* TS2 (Si–O hydrolysis assisted by H₃PO₄, SiO₂ model cluster Si(OH)F₂-OSi(OH)₃, aqueous phase), 3 further explicit waters, etchant at 1 mol/L, associative path; at this point: H transfer: B3LYP-D4/C-PCM Si-O distance (bond to the leaving group) 1.671 Å, magnitude of the imaginary frequency 359 cm-1
* the first intermediate in the aqueous cleavage of the Si-O bond of SiF3-OSi(OSiH3)3 (a cluster model of SiO2) by acid hydrolysis with H3O⁺, 3 further explicit waters, etchant at 1 mol/L, associative path; at this point: adduct: B3LYP-D4/C-PCM Si-O distance (bond to the leaving group) 1.627 Å
* the fourth transition state in the aqueous cleavage of the Si-O bond of SiF3-OGe(OH)3 (a cluster model of SiGe's oxide) by H3PO4, 3 further explicit waters, etchant at 1 mol/L, associative path; at this point: H transfer: B3LYP-D4/C-PCM Si-O distance (bond to the leaving group) 1.929 Å, magnitude of the imaginary frequency 483 cm-1
* the second intermediate in the aqueous cleavage of the Si-O bond of Si(OSiH3)(OH)F-OSiH3 (a cluster model of SiO2) by HF with H3O⁺, 3 further explicit waters, etchant at 1 mol/L, its parts already together, associative path; at this point: adduct: B3LYP-D4/C-PCM Si-O distance (bond to the leaving group) 1.863 Å
* the transition state of the gas-phase reaction CH3C(O)OH + cyclo[NHSiH2NHSiH2] → CH3C(O)OSiH2NHSiH2NH2, singlet path; second reactant: a molecular model of a silazane ring of two Si; surface modeled: silicon nitride: ωB97X-D3(BJ) Si-O distance (forming bond) 2.09 Å, Si-O Mayer bond order (forming bond) 0.43
* first transition state in the aqueous cleavage of the Si-O bond of Si(OH)2-O in the ring Si(OH)2O(SiH2O)3 (a cluster model of SiO2) by OH⁻, 3 further explicit waters, etchant at 1 mol/L, associative path; at this point: Si-O forms and H transfer: B3LYP-D4/C-PCM Si-O distance (bond to the leaving group) 1.644 Å, magnitude of the imaginary frequency 188 cm-1, Si-O distance (forming bond) 2.408 Å, angle between the forming bond and the bond to the leaving group 83 degrees
* first intermediate in the aqueous cleavage of the Si-O bond of Si(OH)2F-OSi(OH)3 (a cluster model of SiO2) by two HF, 3 further explicit waters, etchant at 1 mol/L, its parts already together, associative path; at this point: adduct: B3LYP-D4/C-PCM Si-O distance (bond to the leaving group) 1.669 Å
* fourth transition state in the aqueous cleavage of the Si-O bond of Si(NH2)3-OSiH3 (a cluster model of silicon oxynitride) by water (helped by H3PO4), 3 further explicit waters, etchant at 1 mol/L, associative path; at this point: H transfer: B3LYP-D4/C-PCM Si-O distance (bond to the leaving group) 1.636 Å, magnitude of the imaginary frequency 890 cm-1
* first intermediate in the aqueous cleavage of the Si-O bond of Si(OH)2F-OSi(OH)3 (a cluster model of SiO2) by HF with H3PO4, 3 further explicit waters, etchant at 1 mol/L, its parts already together, associative path; at this point: adduct: B3LYP-D4/C-PCM Si-O distance (bond to the leaving group) 1.659 Å
* second intermediate in the aqueous cleavage of the Si-O bond of Si(OH)3-OZr(OH)3 (a cluster model of a silicate of Zr) by acid hydrolysis with H3O⁺, 3 further explicit waters, etchant at 1 mol/L, associative path; at this point: adduct: B3LYP-D4/C-PCM Si-O distance (bond to the leaving group) 1.850 Å
* the intermediate in the aqueous cleavage of the Si-O bond of Si(OH)F2-OH by water, 3 further explicit waters, in pure water, associative path; at this point: adduct: B3LYP-D4/C-PCM Si-O distance (bond to the leaving group) 1.655 Å
* the first transition state in the aqueous cleavage of the Si-O bond of Si(OH)3-OH by HF with H3PO4, 3 further explicit waters, etchant at 1 mol/L, its parts already together, associative path; at this point: Si-F forms and H transfer: B3LYP-D4/C-PCM Si-O distance (bond to the leaving group) 1.642 Å, magnitude of the imaginary frequency 189 cm-1, Si-F distance (forming bond) 2.218 Å, angle between the forming bond and the bond to the leaving group 82 degrees
* the fifth transition state in the aqueous cleavage of the Si-O bond of Si(OH)3-OAl(OH)3⁻ (a cluster model of a silicate of Al) by HF with H3O⁺, 3 further explicit waters, etchant at 1 mol/L, its parts already together, associative path; at this point: Si-O breaks: B3LYP-D4/C-PCM Si-O distance (bond to the leaving group) 2.257 Å, magnitude of the imaginary frequency 142 cm-1
* intermediate in the aqueous cleavage of the Si-O bond of SiF-O at a corner of the cage Si4O6, whose other corners bear H (a cluster model of SiO2) by HF with H3O⁺, 3 further explicit waters, etchant at 1 mol/L, its parts already together, associative path; at this point: adduct: B3LYP-D4/C-PCM Si-O distance (bond to the leaving group) 1.836 Å
* the second transition state in the aqueous cleavage of the Si-O bond of Si(OH)2-O in the ring Si(OH)2O(SiH2O)3 (a cluster model of SiO2) by water (helped by H3PO4), 3 further explicit waters, etchant at 1 mol/L, associative path; at this point: H transfer: B3LYP-D4/C-PCM Si-O distance (bond to the leaving group) 1.888 Å, magnitude of the imaginary frequency 583 cm-1
* third intermediate in the aqueous cleavage of the Si-O bond of Si(OSi(OH)3)2F-OSi(OH)3 (a cluster model of SiO2) by water, 3 further explicit waters, in pure water, associative path; at this point: adduct: B3LYP-D4/C-PCM Si-O distance (bond to the leaving group) 2.008 Å